{"formula": "Pd2NiIn", "sg": "P4/mmm", "case": "on the lattice of Pd2AuIn", "xc": "MACE-MPA-0 (machine-learned potential)", "elastic constant C44 [GPa]": 52.73, "Poisson's ratio (Hill average)": 0.291, "longitudinal speed of sound in a polycrystal [km/s]": 3.671, "transverse speed of sound in a polycrystal [km/s]": 1.992, "elastic Debye temperature [K]": 256.6}
{"formula": "Sc5RhNi4", "sg": "P4/mmm", "xc": "SevenNet-l3i5 (machine-learned potential)", "elastic constant C44 [GPa]": 30.35, "Poisson's ratio (Hill average)": 0.368, "longitudinal speed of sound in a polycrystal [km/s]": 5.206, "transverse speed of sound in a polycrystal [km/s]": 2.379, "elastic Debye temperature [K]": 316.3}
{"formula": "Cu1 Ir1 Ti6", "sg": "I4/mmm, No. 139", "xc": "PET-MAD-S 1.6 (machine-learned potential)", "elastic constant C44 [GPa]": 88.94, "Poisson's ratio (Hill average)": 0.317, "longitudinal speed of sound in a polycrystal [km/s]": 5.096, "transverse speed of sound in a polycrystal [km/s]": 2.638, "elastic Debye temperature [K]": 350.1}
{"formula": "CdTiSO6", "sg": "P-31c", "xc": "PET-MAD-S 1.6 (machine-learned potential)", "elastic constant C44 [GPa]": 42.00, "Poisson's ratio (Hill average)": 0.324, "longitudinal speed of sound in a polycrystal [km/s]": 6.825, "transverse speed of sound in a polycrystal [km/s]": 3.485, "elastic Debye temperature [K]": 528.2}
{"formula": "Sr3Sc4O9", "sg": "R3", "xc": "SevenNet-0+D3(BJ) (machine-learned potential)", "elastic constant C44 [GPa]": 45.75, "Poisson's ratio (Hill average)": 0.300, "longitudinal speed of sound in a polycrystal [km/s]": 6.921, "transverse speed of sound in a polycrystal [km/s]": 3.697, "elastic Debye temperature [K]": 513.5}
{"formula": "Al1 Bi1 Cl6", "sg": "R-3, No. 148", "xc": "SevenNet-0 (machine-learned potential)", "elastic constant C44 [GPa]": 23.07, "Poisson's ratio (Hill average)": 0.190, "longitudinal speed of sound in a polycrystal [km/s]": 3.411, "transverse speed of sound in a polycrystal [km/s]": 2.110, "elastic Debye temperature [K]": 232.5}
{"formula": "Mn3 Si1", "sg": "P6₃/mmc, No. 194", "xc": "MACE-MPA-0 (machine-learned potential)", "remark": "not the ground state", "elastic constant C44 [GPa]": 29.20, "Poisson's ratio (Hill average)": 0.405, "longitudinal speed of sound in a polycrystal [km/s]": 5.197, "transverse speed of sound in a polycrystal [km/s]": 2.080, "elastic Debye temperature [K]": 315.1}
{"formula": "ordered Zr₁.₅Ti₀.₅CGe", "sg": "P3m1, No. 156", "xc": "PET-MAD-S 1.6 (machine-learned potential)", "elastic constant C44 [GPa]": 127.2, "Poisson's ratio (Hill average)": 0.230, "longitudinal speed of sound in a polycrystal [km/s]": 6.578, "transverse speed of sound in a polycrystal [km/s]": 3.895, "elastic Debye temperature [K]": 512.5}